Calculations on V_O in a-In-Ga-Zn-O (In:Ga:Zn = 5:1:6) (Fermi level at the conduction band minimum, against ½O2) with r2SCAN (remark: a learned potential made the glass; not checked against measurements) yield a σ(E_f,min + Em,LR) over samples, q = +2 of 0.27 eV. With DD-PBE0, we obtain for an O vacancy in amorphous In-Ga-Zn oxide (In:Ga:Zn = 2:1:3) (Fermi level at the conduction band minimum, against ½O2) (remark: a learned potential made the glass; not checked against measurements) a σ(E_f,min + Em,LR) over samples, q = +2 of 0.33 eV. Calculations on H_i in a-InGaZnO4 (quench rate 270 K/ps) (Fermi level at the conduction band minimum, against ½H2) with r2SCAN (remark: a learned potential made the glass; the activation energy is too high, to judge by measurements) yield a σ(E_f,min + Em,LR) over samples, q = +1 of 0.12 eV. Calculations on V_O in a-In-Ga-Zn-O (In:Ga:Zn = 3:1:2) (Fermi level at the conduction band minimum, against ½O2) with HISS (remark: a learned potential made the glass; not checked against measurements) yield a σ(E_f,min + Em,LR) over samples, q = +2 of 0.27 eV. Calculations on O vacancy in amorphous In–Zn–O with a cation ratio In:Zn of 5:1 (Fermi level at the conduction band minimum, against ½O2) with HSE06 (relaxed in HSE06) (remark: a learned potential made the glass; not checked against measurements) yield a σ(E_f,min + Em,LR) over samples, q = +2 of 0.28 eV. Calculations on V_O in a-In-Ga-Zn-O (In:Ga:Zn = 1:2:1) (Fermi level at the conduction band minimum, against ½O2) with r2SCAN (remark: a learned potential made the glass; not checked against measurements) yield a σ(E_f,min + Em,LR) over samples, q = +2 of 0.34 eV. Calculations on interstitial H in a non-crystalline In-Ga-Zn mixed oxide (In:Ga:Zn = 1:3:2 by moles of metal) (Fermi level at the conduction band minimum, against ½H2) with HISS (remark: a learned potential made the glass; the activation energy is too high, to judge by measurements) yield a σ(E_f,min + Em,LR) over samples, q = +1 of 0.10 eV. With HSE06, we obtain for V_O in a-In-Ga-Zn-O (In:Ga:Zn = 1:1:4) (Fermi level at the conduction band minimum, against ½O2) (remark: a learned potential made the glass; not checked against measurements) a σ(E_f,min + Em,LR) over samples, q = +2 of 0.17 eV. Calculations on interstitial hydrogen in amorphous indium gallium oxide (In:Ga = 3:1) (Fermi level at the conduction band minimum, against ½H2) with HSE06 (relaxed in HSE06) (remark: a learned potential made the glass; the activation energy is too high, to judge by measurements) yield a σ(E_f,min + Em,LR) over samples, q = +1 of 0.08 eV. With DD-PBE0, we obtain for O vacancy in amorphous In–Zn–O with a cation ratio In:Zn of 1:2 (Fermi level at the conduction band minimum, against ½O2) (remark: a learned potential made the glass; not checked against measurements) a σ(E_f,min + Em,LR) over samples, q = +2 of 0.32 eV. With r2SCAN, we obtain for an O vacancy in amorphous Ga-Zn oxide (Ga:Zn = 2:1) (Fermi level at the conduction band minimum, against ½O2) (remark: a learned potential made the glass; not checked against measurements) a σ(E_f,min + Em,LR) over samples, q = +2 of 0.13 eV. With HISS, we obtain for an O vacancy in amorphous In-Ga-Zn oxide (In:Ga:Zn = 2:3:1) (Fermi level at the conduction band minimum, against ½O2) (remark: a learned potential made the glass; not checked against measurements) a σ(E_f,min + Em,LR) over samples, q = +2 of 0.24 eV.